First-principles data

compound, case, method, remark, result
a-In–Ga–Zn–O with cation ratio In:Ga:Zn = 5:1:3, "O atom (bonded to 3 In and 1 Zn at 1.86 to 2.33 Å), quenched, defect-free, sample ID 3", r2SCAN, "such values missed their lab check; a learned potential made the glass; the sign means little, as η is near 1", nuclear quadrupole coupling constant C_Q of ¹⁷O -1.43 MHz; electric-field-gradient (EFG) asymmetry η 0.98
a-In–Ga–Zn–O with cation ratio In:Ga:Zn = 10:1:1, "O atom (bonded to 3 In at 2.06 to 2.11 Å), quenched, defect-free, sample ID 2", r2SCAN, such values missed their lab check; a learned potential made the glass, nuclear quadrupole coupling constant C_Q of ¹⁷O 6.15 MHz; electric-field-gradient (EFG) asymmetry η 0.31
amorphous form of In2O3, "O atom (bonded to 4 In; 3.48 Å from the defect) at interstitial H (charge -1; as H on metal; nearest metals In at 1.9 Å, In at 1.9 Å, In at 2.7 Å, In at 2.7 Å and In at 3.4 Å)", r2SCAN, such values missed their lab check; a learned potential made the glass; usually not the lowest form at this charge; includes a lasting rearrangement of the glass, nuclear quadrupole coupling constant C_Q of ¹⁷O -2.69 MHz; electric-field-gradient (EFG) asymmetry η 0.57
non-crystalline In-Ga oxide of metal composition In:Ga = 1:2, "O atom (bonded to 2 In and 1 Ga at 1.81 to 2.06 Å), quenched, defect-free, sample ID 2", r²SCAN with semicore states, such values missed their lab check; a learned potential made the glass, nuclear quadrupole coupling constant C_Q of ¹⁷O 5.20 MHz
InGaZnO4 in a low-density amorphous state at 4.75 g/cm³, "O atom (bonded to 1 Ga and 2 Zn; 2.68 Å from the defect) at an O vacancy holding one H (charge -1; as H on metal; the missing O was bonded to 3 In; nearest metals In at 1.6 Å, In at 1.9 Å, In at 2.1 Å, Zn at 3.0 Å and Zn at 3.3 Å)", r2SCAN, "such values missed their lab check; a learned potential made the glass; it may ionize in a larger cell; metals trap two of the electrons, and in HSE06 such forms are almost never as stable as charge +1; the sign means little, as η is near 1", nuclear quadrupole coupling constant C_Q of ¹⁷O 4.62 MHz; electric-field-gradient (EFG) asymmetry η 0.98
a-In–Ga–Zn–O with cation ratio In:Ga:Zn = 4:2:3, "O atom (bonded to 1 In, 1 Ga and 2 Zn; 3.48 Å from the defect) at interstitial H (charge -1; as a hydroxyl; nearest metals Zn at 2.5 Å, In at 2.7 Å, In at 2.7 Å, In at 2.9 Å and Ga at 3.1 Å)", HSE06 on r²SCAN geometries, "such values missed their lab check; a learned potential made the glass; it may ionize in a larger cell; metals trap two of the electrons, and in HSE06 such forms are almost never as stable as charge +1", nuclear quadrupole coupling constant C_Q of ¹⁷O 2.47 MHz
a-In–Ga–Zn–O with cation ratio In:Ga:Zn = 1:3:6, "O atom (bonded to 1 Ga and 3 Zn; to 1 Ga and 2 Zn without the defect; 3.78 Å from the defect) at an O vacancy holding one H (charge -1; as H on metal; the missing O was bonded to 2 Ga and 1 Zn; nearest metals Ga at 1.8 Å, Zn at 2.0 Å, Ga at 2.4 Å, Zn at 2.5 Å and Zn at 3.1 Å)", LAK on r²SCAN geometries, "such values missed their lab check; a learned potential made the glass; it may ionize in a larger cell; metals trap two of the electrons, and in HSE06 such forms are almost never as stable as charge +1; the sign means little, as η is near 1", nuclear quadrupole coupling constant C_Q of ¹⁷O 2.41 MHz
amorphous In-Ga-Zn oxide (In:Ga:Zn = 4:1:1), "O atom (bonded to 2 In and 1 Ga; 2.81 Å from the defect) at an O vacancy (charge 0; the missing O was bonded to 2 In and 2 Ga; nearest metals Ga at 1.5 Å, Ga at 1.7 Å, In at 2.3 Å, In at 2.4 Å and Ga at 3.4 Å)", r2SCAN, such values missed their lab check; a learned potential made the glass; the structure isn't a minimum in HSE06, nuclear quadrupole coupling constant C_Q of ¹⁷O 4.17 MHz; electric-field-gradient (EFG) asymmetry η 0.76
a-In–Ga–Zn–O with cation ratio In:Ga:Zn = 2:2:1, "O atom (bonded to 3 In and 1 Ga; 3.75 Å from the defect) at interstitial H (charge +1; as a hydroxyl; nearest metals Ga at 2.4 Å, Zn at 2.6 Å, In at 2.7 Å, Ga at 2.8 Å and In at 2.9 Å)", LAK on r²SCAN geometries, such values missed their lab check; a learned potential made the glass, nuclear quadrupole coupling constant C_Q of ¹⁷O -1.97 MHz
amorphous In-Ga-Zn oxide (In:Ga:Zn = 1:2:1), "O atom (bonded to 1 In, 1 Ga and 1 Zn; 3.68 Å from the defect) at an O vacancy (charge 0; the missing O was bonded to 1 In and 2 Ga; nearest metals In at 1.6 Å, Ga at 1.7 Å, Ga at 2.1 Å, Ga at 3.5 Å and Ga at 3.7 Å)", r2SCAN, "such values missed their lab check; a learned potential made the glass; the sign means little, as η is near 1", nuclear quadrupole coupling constant C_Q of ¹⁷O -3.97 MHz; electric-field-gradient (EFG) asymmetry η 0.96
amorphous In-Ga oxide (In:Ga = 2:1), "O atom (bonded to 2 In and 1 Ga at 1.81 to 2.18 Å), defect-free, quenched sample 1", r2SCAN, such values missed their lab check; a learned potential made the glass, nuclear quadrupole coupling constant C_Q of ¹⁷O 4.95 MHz; electric-field-gradient (EFG) asymmetry η 0.42
non-crystalline Ga-Zn oxide of metal composition Ga:Zn = 1:5, "O atom (bonded to 1 Ga and 3 Zn; 3.11 Å from the defect) at an O vacancy holding one H (charge +1; as H on metal; the missing O was bonded to 4 Zn; nearest metals Zn at 1.7 Å, Zn at 2.1 Å, Zn at 2.7 Å, Zn at 2.7 Å and Ga at 3.2 Å)", r2SCAN, "such values missed their lab check; a learned potential made the glass; the sign means little, as η is near 1", nuclear quadrupole coupling constant C_Q of ¹⁷O 2.05 MHz; electric-field-gradient (EFG) asymmetry η 0.97
non-crystalline In-Zn oxide of metal composition In:Zn = 1:1, "O atom (bonded to 1 In and 2 Zn; 3.16 Å from the defect) at an O vacancy holding one H (charge +1; as H on metal; the missing O was bonded to 1 In and 3 Zn; nearest metals Zn at 1.9 Å, In at 1.9 Å, Zn at 2.1 Å, Zn at 2.6 Å and Zn at 3.3 Å)", r2SCAN, such values missed their lab check; a learned potential made the glass, nuclear quadrupole coupling constant C_Q of ¹⁷O 4.59 MHz; electric-field-gradient (EFG) asymmetry η 0.59
non-crystalline Ga-Zn oxide of metal composition Ga:Zn = 1:2, "O atom (bonded to 4 Zn; to 3 Zn without the defect; 3.29 Å from the defect) at an O vacancy holding one H (charge -1; as H on metal; the missing O was bonded to 4 Zn; nearest metals Zn at 1.6 Å, Zn at 1.8 Å, Zn at 1.9 Å, Zn at 2.1 Å and Zn at 2.9 Å)", LAK on r²SCAN geometries, "such values missed their lab check; a learned potential made the glass; it may ionize in a larger cell; metals trap two of the electrons, and in HSE06 such forms are almost never as stable as charge +1", nuclear quadrupole coupling constant C_Q of ¹⁷O -2.53 MHz
a-In–Ga–Zn–O with cation ratio In:Ga:Zn = 3:1:2, "O atom (bonded to 2 In and 1 Ga; 2.72 Å from the defect) at an O vacancy holding two H (charge 0; as two H on metals; the missing O was bonded to 2 In and 1 Ga; nearest metals Ga at 1.8 Å, In at 2.1 Å, In at 2.4 Å, Ga at 3.4 Å and Zn at 3.5 Å)", HSE06 on r²SCAN geometries, such values missed their lab check; a learned potential made the glass, nuclear quadrupole coupling constant C_Q of ¹⁷O 3.06 MHz
a-In–Ga–Zn–O with cation ratio In:Ga:Zn = 2:1:2, "O atom (bonded to 2 In and 1 Zn; 3.95 Å from the defect) at interstitial H (charge +1; as a hydroxyl; nearest metals In at 2.5 Å, In at 2.7 Å, In at 2.8 Å, Zn at 2.8 Å and In at 2.9 Å)", r2SCAN, "such values missed their lab check; a learned potential made the glass; includes a lasting rearrangement of the glass; the sign means little, as η is near 1", nuclear quadrupole coupling constant C_Q of ¹⁷O -5.64 MHz; electric-field-gradient (EFG) asymmetry η 0.90